DFT results

Calculations on the BaSe(100)/Ba2ZrO4(001) heterojunction with r2SCAN+rVV10 with HSE06 band edges yield a valence band step from the substrate to the film of 0.71 eV and a conduction band step from the substrate to the film of -1.23 eV.
With r2SCAN+rVV10, we obtain for Ce(001) deposited on Ti2N(111) (anti-rutile structure) an interfacial work of separation of 2.32 J/m^2, a work of adhesion Wad (at most 2γ_metal) of 2.32 J/m^2, a contact angle θ of 54 degrees and an equilibrium interfacial distance d0 of 2.45 angstrom.
Calculations on the Hf(10-10)/MgWO4(010) interface with r2SCAN+rVV10 (remark: this method failed a lab check: work of separation) yield an interfacial work of separation of 2.15 J/m^2.
Calculations on amorphous Ta0.6Ga0.4O2.1 on GaN with r²SCAN (remark: a learned potential made the glass) yield an insulator mass density ρ of 6.001 g/cm3 and an insulator ε∞ of 3.448.
Calculations on P-3m1 Ge2Sb2Te5(0001) on P4/nmm CaHBr(001) with r2SCAN+rVV10 yield an interfacial work of separation of 0.22 J/m^2, a shortest interatomic distance across the interface of 3.80 angstrom and a potential step due to the interface dipole of 0.04 eV.
With r2SCAN+rVV10, we obtain for the PdGa(100)/InBr(010) interface a shortest interatomic distance across the interface of 2.63 angstrom and a potential step due to the interface dipole of 0.55 eV.
Calculations on an In0.0625Al0.5Ga0.4375Sb/InAs heterostructure, pseudomorphic on InAs(001) with HSE06 + SOC yield a conduction band step from the first layer to the second layer of -1.300 eV, a valence band step from the second layer to the first layer of 0.449 eV, a calculated band gap of the first layer of 1.151 eV and a calculated band gap of the second layer of 0.300 eV.
Calculations on I41/amd GdVO4(110) on R-3m ScAlCO(01-12) with r2SCAN+rVV10 with HSE06 band edges (remark: 4f levels left out) yield a valence band step from the substrate to the film of -4.01 eV and a conduction band step from the substrate to the film of -0.72 eV.
With r2SCAN+rVV10 with HSE06 band edges, we obtain for Ga(010) deposited on GaN(10−10) (wurtzite structure) a φBn of 1.22 eV.
Calculations on Fm-3m VN(100) on Pbca PdSe2(001) with r2SCAN+rVV10 yield a shortest interatomic distance across the interface of 2.62 angstrom and a potential step due to the interface dipole of -0.94 eV.
With r2SCAN+rVV10, we obtain for Fm-3m BaF2(111) on Im-3m Ta(110) (remark: this method missed its lab check) a bulk static dielectric constant of the film material along the film normal of 7.33 and a bulk ε∞ of the film material along the surface normal of 2.30.
Calculations on Ir(111) deposited on Ni2Si(101) (Co2Si structure) with r2SCAN+rVV10 yield an equilibrium interfacial distance d0 of 1.82 angstrom.